Q: What does MS1 give for Zr2HfSSe5 (Cm, #8)?
A: The reciprocal of the direction-averaged inverse hole effective mass is 0.303 m₀.

Q: What does HISS give for AuCa2 (Cmce, #64) (under uniaxial strain of -1% in the [100] direction)?
A: The computed energy gap is 0.00 eV.

Task: estimate the DFT (PBEsol) result for Sn2In5MgNi4 (P-42m, #111).
Answer: density of electronic states g(E) within roughly 0.4 eV on either side of the Fermi level 0.440 states/eV per atom, shear modulus (VRH average) 39.15 GPa, modulus of elasticity (Hill average) 102.7 GPa, frequency of the highest optical mode at Γ in the computed cell 235.3 cm⁻¹, excess enthalpy over a mechanical mixture of P-43m Ni4Mg3In5 and P-43m Ni4In5Sn3 -4.348 meV atom⁻¹ and Poisson's ratio (Voigt–Reuss–Hill average) 0.312

Task: estimate the rev-vdW-DF2 result for BSe (R-3m).
Answer: atomic volume 16.3 Å3/atom

Q: What does HSE12s give for NiCo3Fe8 (C2/m, #12)?
A: The density of electronic states g(E) within roughly 0.4 eV on either side of the Fermi level is 0.233 states/eV per atom, the spin polarization around the Fermi energy is -2.04 % and the highest spin magnetic moment among all atomic sites is 3.496 μ_B.

Task: estimate the GAM result for RuSe2 (P42/mnm).
Answer: density of electronic states g(E) within roughly 0.2 eV on either side of the Fermi level 0.611 states/eV per atom

Q: What does PBEsol+D3 give for Ga4Ca2Sr (Immm, #71)?
A: The atomic volume is 25.2 Å3/atom.

Task: estimate the r2SCAN meta-GGA result for VTl2F6 (Fm-3m, #225) (+1.6% strain along [111], no Poisson relaxation).
Answer: magnetic moment per atom 0.11 μ_B/atom

Task: estimate the rVV10 result for Bi4S3OCl4 (P3m1, #156) (remark: without LO-TO splitting).
Answer: ω_max(Γ) 327 cm⁻¹

Q: What does optB88-vdW give for RuB (P6_3/mmc, #194)?
A: The density of electronic states g(E) within roughly 0.2 eV on either side of the Fermi level is 0.803 states/eV per atom and the ⟨v_F⟩ is 3.713 10⁵ m/s.

Task: estimate the DFT (PBEsol) result for ordered BaFeRhAs1.5P0.5 (C2, #5).
Answer: density of electronic states g(E) within roughly 0.2 eV on either side of the Fermi level 0.536 states/eV per atom, shear modulus (VRH average) 48.96 GPa, modulus of elasticity (Hill average) 124.0 GPa, Poisson's ratio (Voigt–Reuss–Hill average) 0.267, longitudinal sound velocity v_l (polycrystalline) 4.615 km/s and aggregate shear-wave velocity V_S 2.603 km/s

Task: estimate the HSE06 hybrid DFT result for Na2CsP (R-3m, #166).
Answer: volumetric mass density 2.672 g/cm^3, average nearest-neighbour interatomic distance 3.072 Å, cell parameter a 4.941 Å, lattice parameter c 18.51 Å and average of the 6 shortest interatomic distances from the P site 2.898 Å

Task: estimate the PET-OMat-S (machine-learned potential) result for ordered Cd0.4Zn0.6Te (I-4m2, #119).
Answer: lowest Γ-point phonon frequency excluding acoustic modes (imaginary reported as negative) 33.30 cm⁻¹, lattice thermal conductivity at 300 K, averaged over x, y and z 5.296 W m⁻¹ K⁻¹, lattice thermal conductivity perpendicular to the c axis at 300 K 5.992 W m⁻¹ K⁻¹ and isotopically pure lattice thermal conductivity κ_pure at 300 K, averaged over x, y and z 5.401 W m⁻¹ K⁻¹

Task: estimate the DFT-LDA result for Li2YLuS4 (I-4m2).
Answer: ΔE_f -1.99 eV per atom

Q: What does rSCAN give for TiMoSi2 (Pmn21)?
A: The ΔE_f is -0.53 eV per atom.

Task: estimate the MACE-MPA-0 (machine-learned potential) result for In6Cd2ZnY3 (C2/m, #12).
Answer: shear modulus (VRH average) 33.36 GPa, modulus of elasticity (Hill average) 83.51 GPa, frequency of the highest optical mode at Γ in the computed cell 159.6 cm⁻¹, excess enthalpy over a mechanical mixture of P4/mmm YZnIn2 and P4/mmm YCdIn2 2.052 meV atom⁻¹, Poisson's ratio (Voigt–Reuss–Hill average) 0.252 and longitudinal sound velocity v_l (polycrystalline) 3.755 km/s